Computed values

optPBE-vdW run on Y₃PtAuAgIn₃ (space group P3, #143), neutral interstitial indium (Inᵢ), 27-atom cell, chemical potentials of the pure elements (remark: doubtful: it includes the strain energy of another functional's geometry) finished: defect formation enthalpy ΔH_f = 2.80 eV
PBEsol run on TiCo₇ (space group Fm-3m, #225), neutral cobalt vacancy (V_Co) (next to 12 Co), Ti-rich environment, 32 atoms per supercell finished: defect formation enthalpy ΔH_f = 2.47 eV
HSE06 run on Ti3WRu4 (space group R-3m), neutral Ru vacancy (next to 7 Ti and 1 W), 32-atom cell, from the pure elements (remark: doubtful: it includes the strain energy of another functional's geometry) finished: defect formation enthalpy ΔH_f = 1.85 eV
LDA run on K₅AuBi₂ (space group R-3m, #166), neutral potassium antisite on the gold site (K_Au), 32-atom cell, chemical potentials of the pure elements (remark: doubtful: it includes the strain energy of another functional's geometry) finished: defect formation enthalpy ΔH_f = 0.52 eV
PBEsol run on Sc₄Co₃Ga (space group P4/mmm, #123), neutral cobalt antisite on the gallium site (Co_Ga), 32-atom cell, chemical potentials of the pure elements finished: defect formation enthalpy ΔH_f = 1.00 eV
r2SCAN run on VPt₁₂Au₃ (space group P4/mmm, #123), neutral platinum vacancy (Vac_Pt) (site 1 of 5), 32-atom cell, chemical potentials of the pure elements finished: defect formation enthalpy ΔH_f = 1.30 eV
PET-OMat-S (machine-learned potential) run on Cs₂K₂ZnSb₂ (space group R-3m, #166), neutral zinc vacancy (V_Zn), 28-atom cell, chemical potentials of the pure elements finished: defect formation enthalpy ΔH_f = 1.20 eV
MACE-MPA-0 (machine-learned potential) run on Al₄NPAs₂ (space group Pmm2, #25), neutral arsenic antisite on the aluminum site (As_Al) (next to 1 N), 32-atom cell, chemical potentials of the pure elements finished: defect formation enthalpy ΔH_f = 2.12 eV
SevenNet-0 (machine-learned potential) run on CaAu₆Ga₂ (space group P-31m, #162), neutral calcium antisite on the gallium site (Ca_Ga), 27-atom cell, chemical potentials of the pure elements finished: defect formation enthalpy ΔH_f = -0.77 eV
PBEsol run on KAlSiO₄ (space group I-4, #82), neutral interstitial silicon (Siᵢ), 28-atom cell, chemical potentials of the pure elements finished: defect formation enthalpy ΔH_f = 4.37 eV
LDA run on Mg3Y2Cu (space group R-3m), neutral Mg-on-Cu antisite, 24-atom cell, from the pure elements (remark: doubtful: it includes the strain energy of another functional's geometry) finished: defect formation enthalpy ΔH_f = -0.47 eV
r²SCAN+rVV10 run on Zr₅Pb₃As (space group P6₃/mcm, #193), neutral zirconium vacancy (V_Zr) (8-fold site), 36-atom cell, chemical potentials of the pure elements finished: defect formation enthalpy ΔH_f = 2.41 eV